We ran HSE06-D3(BJ)//r2SCAN+rVV10 on the reaction O-H* + GaCl3 → O-GaCl2* + HCl (first ligand exchange) on α-cristobalite SiO2(101) with 4.9 single silanols per nm² (1.63 nm² cell) (remark: r2SCAN+rVV10 missed its lab check on barriers) and found that its energy barrier relative to the adsorbed reactants is 0.86 eV, its E(TS) − E(separated reactants) is -0.47 eV and its reverse barrier height measured from the adsorbed product state is 0.45 eV.